{"compound": "Mo6PtNi", "space_group": "P4/mmm", "system": "neutral Ni vacancy, 32-atom cell, from the pure elements", "method": "HSE06", "remark": "doubtful: it includes the strain energy of another functional's geometry", "E_form [eV]": 2.9}
{"compound": "CsLiCu2Br4", "space_group": "I222", "system": "neutral Cs interstitial, 32-atom cell, from the pure elements", "method": "BLYP", "remark": "doubtful: it includes the strain energy of another functional's geometry", "E_form [eV]": 0.5}
{"compound": "monoclinic SrZnC2N4", "space_group": "#11", "system": "neutral strontium monovacancy, 32-atom cell, chemical potentials of the pure elements", "method": "r²SCAN", "E_form [eV]": 8.5}
{"compound": "tetragonal NbPd6Cu", "space_group": "#123", "system": "neutral niobium monovacancy, 32-atom cell, chemical potentials of the pure elements", "method": "LDA", "remark": "doubtful: it includes the strain energy of another functional's geometry", "E_form [eV]": 4.2}
{"compound": "tetragonal HfRh2Co", "space_group": "#123", "system": "neutral rhodium antisite on the hafnium site, 32-atom cell, chemical potentials of the pure elements", "method": "MACE-MPA-0 (machine-learned potential)", "E_form [eV]": 3.0}
{"compound": "monoclinic AlPSe3", "space_group": "#12", "system": "neutral selenium monovacancy (next to 2 Al and 1 P), 30-atom cell, chemical potentials of the pure elements", "method": "r²SCAN", "remark": "doubtful: it includes the strain energy of another functional's geometry", "E_form [eV]": 1.9}
{"compound": "tetragonal PtPdNi2", "space_group": "#123", "system": "neutral nickel monovacancy, 32-atom cell, chemical potentials of the pure elements", "method": "r²SCAN", "remark": "doubtful: it includes the strain energy of another functional's geometry", "E_form [eV]": 0.9}
{"compound": "tetragonal Zr5BN4", "space_group": "#87", "system": "neutral nitrogen monovacancy, 30-atom cell, chemical potentials of the pure elements", "method": "r²SCAN", "E_form [eV]": 3.6}
{"compound": "tetragonal La2Pd4As3Te", "space_group": "#115", "system": "neutral arsenic antisite on the palladium site (site 3 of 3), 30-atom cell, chemical potentials of the pure elements", "method": "r2SCAN+SOC", "remark": "doubtful: it includes the strain energy of another functional's geometry", "E_form [eV]": 1.5}
{"compound": "tetragonal Y3CoNi2", "space_group": "#123", "system": "neutral cobalt antisite on the yttrium site (next to 8 Ni), 24-atom cell, chemical potentials of the pure elements", "method": "BEEF-vdW", "remark": "doubtful: it includes the strain energy of another functional's geometry", "E_form [eV]": 1.8}
{"compound": "Cs2LiBi", "space_group": "Cmcm", "system": "neutral Li interstitial, 32-atom cell, from the pure elements", "method": "r2SCAN+rVV10", "E_form [eV]": 1.0}
{"compound": "rhombohedral Ba4SiGe", "space_group": "#166", "system": "neutral barium monovacancy (next to 1 Ge and 3 Si), 24-atom cell, chemical potentials of the pure elements", "method": "r²SCAN", "E_form [eV]": 2.1}